Task: estimate the v2-sregTM result for the (001) surface of TiMo (space group Pmmn) (8.9 Å film).
Answer: density of states within about 0.2 eV of the Fermi level 1.572 states/eV per atom